First-principles data

At the PBEsol level, a sheet of GaSbSeTe2 (remark: doubtful) shows an electron affinity of 5.01 eV.